CaB2C2 (space group I4/mcm), temperature: 300 | r2SCAN | lattice thermal conductivity along c at 300 K by the Boltzmann equation in r2SCAN 15.68 W/(m K) | rise in the lattice thermal conductivity in r2SCAN at 300 K with one isotope of each element 11.4 %
Sc2PdPtBiSb (space group I2_12_12_1), temperature: 300, grain: 50 | r2SCAN | lattice thermal conductivity along c at 300 K by the Boltzmann equation in r2SCAN 6.84 W/(m K) | share of the lattice thermal conductivity in r2SCAN at 300 K that is left in grains of 50 nm 37 %
ScAlBr4Cl2 (space group C2), temperature: 300 | r2SCAN+rVV10 | lattice thermal conductivity along c at 300 K by the Boltzmann equation in r2SCAN 0.87 W/(m K)
wurtzite AlSb, temperature: 300 | r2SCAN | lattice thermal conductivity along c at 300 K by the Boltzmann equation in r2SCAN 48.90 W/(m K) [experiment: AlSb (F-43m): thermal conductivity 60 W/(m K) (298 K, undoped)]
CdBrCl (space group R3m), temperature: 300 | r2SCAN+rVV10 | lattice thermal conductivity along c at 300 K by the Boltzmann equation in r2SCAN 0.81 W/(m K)
MgAl2Te4 (space group I4/m), temperature: 300 | r2SCAN+rVV10 | lattice thermal conductivity along c at 300 K by the Boltzmann equation in r2SCAN 5.32 W/(m K)
BeCP2 (space group I-42d), temperature: 300 | r2SCAN+rVV10 | lattice thermal conductivity along c at 300 K by the Boltzmann equation in r2SCAN 151.28 W/(m K)
In3S2 (space group C2/m), temperature: 300 | r2SCAN | lattice thermal conductivity along c at 300 K by the Boltzmann equation in r2SCAN 0.41 W/(m K)
Ag2HgSiTe4 (space group Pc), temperature: 300 | r2SCAN | lattice thermal conductivity along c at 300 K by the Boltzmann equation in r2SCAN 0.47 W/(m K)
MgAlSiAs3 (space group C222_1), temperature: 300 | r2SCAN | lattice thermal conductivity along c at 300 K by the Boltzmann equation in r2SCAN 30.53 W/(m K)
Cs2W3Mo3Se6 (space group P-6), temperature: 300 | r2SCAN+rVV10 | lattice thermal conductivity along c at 300 K by the Boltzmann equation in r2SCAN 7.77 W/(m K)
CsIn3Sb2Te2 (space group I-4m2), temperature: 300 | r2SCAN+rVV10 | lattice thermal conductivity along c at 300 K by the Boltzmann equation in r2SCAN 0.76 W/(m K)
BaHo2PdO5 (space group P4/mbm), temperature: 300 | r2SCAN | lattice thermal conductivity along c at 300 K by the Boltzmann equation in r2SCAN 3.82 W/(m K)
BeSiN2 (space group P-4m2), temperature: 300, grain: 2 | r2SCAN | lattice thermal conductivity along c at 300 K by the Boltzmann equation in r2SCAN 173.10 W/(m K)
MgZnAsI (space group R-3m), temperature: 300 | r2SCAN+rVV10 | lattice thermal conductivity along c at 300 K by the Boltzmann equation in r2SCAN 0.68 W/(m K)
Ge4Te3Se (space group R3m), temperature: 300 | r2SCAN+rVV10 | lattice thermal conductivity along c at 300 K by the Boltzmann equation in r2SCAN 1.18 W/(m K)